Within GGA-PBEsol, BaSrPd₂Te₂ [Pc] is found to have an alloy formation enthalpy from the I41md parent compounds BaPdTe and SrPdTe of 6.071 meV atom⁻¹.